DFT results

r2SCAN+rVV10 gives the reaction O-H* + Hf(MeCp)2Me(OMe) → O-Hf(MeCp)2(OMe)* + CH4 (Hf(MeCp)2Me(OMe) = methoxo(methyl)bis(methylcyclopentadienyl)hafnium) on model SiOCH: methylated a-SiO2, 2.8 Si-CH3 nm⁻², 1.4 OH nm⁻² (surface cell area 1.45 nm²) (remark: not checked against measurements; one patch of a glass that a learned potential made; the slab may have a lower form) an E(adsorbed products) − E(separated reactants) of -2.66 eV, an overall reaction energy, separated reactants to separated products of -2.48 eV and an energy cost of desorbing the volatile by-product of 0.18 eV.
r2SCAN-D4//PBE0-D3(BJ) predicts that the gas-phase reaction SiH3(NsBu2) + NH3 → SiH2(NH2)(NsBu2) + H2 has an enthalpy change of the reaction at 298 K of -55.5 kJ/mol.
r2SCAN ΔSCF predicts that an O atom (neighbours Ga at 2.00 Å (which has 5 O), In at 2.09 Å (5 O), In at 2.14 Å (6 O), In at 2.18 Å (5 O)) in indium gallium oxide (amorphous, 3 In per 1 Ga) (melt-quench model no. 1, without defects) (remark: not checked against measurements; a learned potential made the glass) has an O 1s core-level shift (CLS) from the mean O binding energy in the pristine film of 0.29 eV.
LAK ΔSCF on r2SCAN geometries gives a Zn atom (neighbours O at 1.90, 1.96, 1.98 and 2.05 Å; nearest metal Zn at 3.07 Å; 2.46 Å from the defect) at interstitial H (charge +1; as a hydroxyl; nearest metals Zn at 2.5 Å, Zn at 2.5 Å, In at 2.8 Å, Zn at 3.4 Å and In at 3.5 Å) in amorphous InGaZnO4 of low density (5.53 g/cm³) (remark: not checked against measurements; a learned potential made the glass; without the cell's charged background, about 0.2 eV higher per unit of positive charge) a Zn 2p core-level shift (CLS) from the mean Zn binding energy in the pristine film of 0.03 eV.
r2SCAN + T-matrix and Boltzmann transport predicts that Cu replacing In in bixbyite In2O3 (Ia-3) (uncharged defect on the S6 indium position, spin state with 2S = 2) (remark: this method missed its lab check; leaves out scattering by the defect's spin or reorientation) has a lattice thermal conductivity at 300 K for a defect concentration of 1 × 10¹⁷ cm⁻³ of 13.4 W m⁻¹ K⁻¹, a κ_lat(300 K) at a defect concentration of 1×10¹⁸ cm⁻³ of 13.4 W m⁻¹ K⁻¹, a lattice thermal conductivity at 300 K for a defect concentration of 1 × 10¹⁹ cm⁻³ of 13.4 W m⁻¹ K⁻¹, a phononic thermal conductivity at 300 K with 1 × 10²⁰ defects per cubic centimeter of 12.8 W m⁻¹ K⁻¹ and a κph (T = 300 K, n_def = 1 × 10²¹ cm⁻³) of 10.3 W m⁻¹ K⁻¹.
scalar-relativistic LDA predicts that the Zr + Re system (two neutral atoms in free space) (collision: head-on, energy: CM frame, electronic state: lowest found) (remark: not checked against measurements; lacks spin-orbit coupling, which matters here) has an internuclear separation at closest approach for E = 1 eV of 1.617 Å, an internuclear separation at closest approach for E = 3 eV of 1.579 Å, an internuclear separation at closest approach for E = 10 eV of 1.492 Å, an internuclear separation at closest approach for E = 30 eV of 1.353 Å and an internuclear separation at closest approach for E = 100 eV of 1.146 Å.
GGA-PBEsol gives Sr and Sn co-doped wurtzite GaN (25% and 25% of cation sites, respectively) (σ = 0, single SQS configuration, Ga24Sr12Sn12N48) (remark: the same calculation in HSE06 missed its lab check; a structure has almost no gap, so the k-mesh may be too coarse) a computed bandgap energy (counting any defect levels) of 0.00 eV.
a collision-limit estimate on ωB97M-V//PBE0-D3(BJ) predicts that the gas-phase reaction BiF → Bi + F (remark: not checked against measurements; spin-orbit coupling is treated only roughly) has a log10 of the upper limit to the high-pressure-limit rate constant (s⁻¹) at 200 °C of -26.7, a log10 of the upper limit to the high-pressure-limit rate constant (s⁻¹) at 300 °C of -19.3 and a log10 of the upper limit to the high-pressure-limit rate constant (s⁻¹) at 400 °C of -14.2.
ωB97M-V//ωB97X-D3(BJ) gives the gas-phase dissociation CClBr2I → CClBrI + Br (remark: not checked against measurements) a 0 K bond dissociation energy of 2.19 eV.
r2SCAN on r2SCAN+rVV10 geometries gives a surface Ni atom (bonded to 6 Al and 4 Ni, and to Br of the adsorbate; 0.1 Å below the adsorbate-free surface's top heavy atom; one of 4 alike) beside reacted Br2 (split into 2 × Br (on Al and Ni)) on NiAl(110) (clean surface) (at a coverage of 1.08/nm²) (remark: other products may be lower) a net Bader charge of the nickel atom in the ground state of -1.43 e and a Bader charge of Ni with the core hole (hole charge included) of -0.64 e.
transition-state theory with Eckart tunneling on ωB97M-V//ωB97X-D3(BJ) gives the homogeneous gas reaction AlH(CH3)2 + OH → AlH(CH2)(CH3) + H2O (abstraction route) (remark: in ωB97M-V at 300 °C it's limited by collisions, so only an upper bound; overstated, as the saddle lies below the reactants; the pair may be trapped as a complex) a log10 rate constant (cm3 molecule-1 s-1, 100 °C, high-P limit) of -9.2, a log10 rate constant (cm3 molecule-1 s-1, 200 °C, high-P limit) of -9.2, a log10 rate constant (cm3 molecule-1 s-1, 300 °C, high-P limit) of -9.1 and a log10 rate constant (cm3 molecule-1 s-1, 400 °C, high-P limit) of -9.1.
optB88-vdW//rev-vdW-DF2 predicts that the reaction Al(MeCp)Cl* → Al(MeCp)* + Cl* on Al/Sc-terminated Al3Sc(111) (remark: the same calculation in rev-vdW-DF2 missed its lab check) has an activation energy from the adsorbed reactant of 0.10 eV.
B2GP-PLYP-D3(BJ)//ωB97X-D3(BJ) predicts that the gas-phase ion-pair formation e⁻ + TiCl3(OiPr) → TiCl3⁻ + OiPr⁺ (rearranged) + e⁻ (remark: not checked against measurements) has a 0 K thermochemical threshold energy of 8.04 eV.
ωB97M-V//ωB97X-D3(BJ) gives the gas-phase dissociative electron attachment e⁻ + ZnMeEt → ZnEt⁻ + CH3 (remark: not checked against measurements) a 0 K thermochemical threshold energy of 2.34 eV.
scalar-relativistic MP2 gives the C + Ca system (two neutral atoms in free space) (collision: head-on, energy: CM frame, electronic state: lowest found) (remark: not checked against measurements) an internuclear separation at closest approach for E = 1000 eV of 0.3211 Å and an internuclear separation at closest approach for E = 3000 eV of 0.1922 Å.
rev-vdW-DF2 predicts that the step in which adsorbed CH2C(O)CHO and adsorbed O react to give adsorbed CH2C(O)CO and adsorbed OH on Cu(111) (remark: this method missed its lab check) has a reaction barrier referenced to the separately adsorbed reactants of 1.22 eV.
r2SCAN with semicore states predicts that a Zn atom (bonded to 5 O at 2.01 to 2.34 Å) in a-In–Ga–Zn–O with cation ratio In:Ga:Zn = 2:1:1 (melt-quench model no. 4, without defects) (remark: such values missed their lab check; a learned potential made the glass) has a nuclear quadrupole coupling constant C_Q of ⁶⁷Zn of 4.3 MHz.
PBE0-D3(BJ)//ωB97X-D3(BJ) predicts that the gas-phase dissociative ionization e⁻ + Ru(CO)3(PMe3) → Ru(CO)2(PMe3)⁺ + CO + 2 e⁻ (remark: not checked against measurements) has a 0 K thermochemical threshold energy of 8.26 eV.
HSE06 hybrid DFT gives an O atom (bonded to 2 Si at 1.62 to 1.64 Å with an angle of 139°; 3.2 Å from the defect's centre; 1.6 Å into the amorphous SiO2 from the interface) at a Si dangling bond (backed by three Si, a centre of the Pb family) (charge -1; 1.2 Å into the Si from the interface) in a stack of SiO2 on Si(001) (model 2) (remark: one small model of the interface) an IAO partial charge on O in the ground state of -0.91 e.
HSE06 hybrid DFT gives a P interstitial defect in 4H-CSi (4H structure, net charge +1) (remark: from a small supercell, whose images affect the defect strongly) a d(P–Si) for the 2nd closest Si atom of 2.37 Å, a bond-stretching force constant between phosphorus and its 2nd closest silicon atom of 6.3 eV/Å², a P–Si distance (3rd nearest Si atom) of 2.40 Å and a P–Si stretching force constant for the 3rd nearest Si atom of 5.6 eV/Å².
TASK on r2SCAN geometries gives the 3C polytype of SiC (F-43m) with arsenic substituting for 3.12% of the carbon at a dopant density of 1.5×10²¹ cm⁻³ (without spin-orbit coupling, periodic arrangement of neutral dopant atoms, undoped bulk r2SCAN cell dimensions) (remark: not checked against measurements) a Fermi energy above the conduction band edge for jellium doping of the pure host to the same electron density of 0.691 eV.
ωB97M-V/C-PCM//B3LYP-D4 with no outer waters and a literature proton hydration energy gives the acid dissociation [Cd(HO2)(H2O)5]⁺(aq) ⇌ [Cd(H2O2)(OH)2(H2O)2](aq) + H2O + H⁺(aq) (ligand, in any protonation state: peroxide) (remark: the same calculation in ωB97M-V/SMD missed its lab check; a structure keeps a stray imaginary mode) an ionisation constant pKa at 25 °C of 9.4.
PBE0-D3(BJ) gives the gas-phase reaction InH2(SMe) → InH + MeSH a size of the imaginary frequency along the reaction coordinate at the transition state of 961 cm⁻¹, a dTS(In-H), breaking bond of 1.751 Å, a dTS(In-S), breaking bond of 2.681 Å and an internuclear distance of the partially formed S-H bond in the activated complex of 1.957 Å.
rev-vdW-DF2 predicts that parallel-stacked bilayer MoSe2 along the AbA BcB → AbA CaC sliding path (biaxial strain of -1%, stacking sequence read from the bottom up, capital letters denote anions) (remark: not checked against measurements; sensitive to the choice of valence shells) has an interlayer binding energy per unit area of 22.58 meV/Å², a barrier to relative in-plane translation of the layers of 16.54 meV per unit cell, an areal sliding energy barrier of 1.796 meV/Å² and a maximum interfacial shear stress between the sliding layers of 484 MPa.